Calculated properties

Crystal	Symmetry	System	Method	Result
La2IrAs	Fm-3m, #225	-	optB86b-vdW	heat of formation -0.9 eV per atom
Na2Pb2O5	Cmcm, #63	temperature: 300	r²SCAN	LTC in the direction of easiest heat flow at 300 K from the phonon Boltzmann equation at the r2SCAN level 6.83 W/mK; average LTC at 300 K excluding isotope scattering, from r2SCAN Boltzmann transport calculations 3.57 W/mK; four-phonon contribution to the total scattering rate of heat-carrying phonons at 300 K (BTE, r2SCAN) 13 %; phonon mean free path at 50% cumulative lattice thermal conductivity at 300 K (BTE, r2SCAN) 10.9 nm; a-axis lattice thermal conductivity at 300 K (r2SCAN, phonon BTE) 6.83 W/mK; lattice thermal conductivity along the b axis at 300 K (BTE, r2SCAN) 1.59 W/mK
AuCrSe4	P2/m, #10	-	r²SCAN	heat of formation -0.4 eV per atom
NdAuSb	P63/mmc, #194	-	r²SCAN	heat of formation -1.1 eV per atom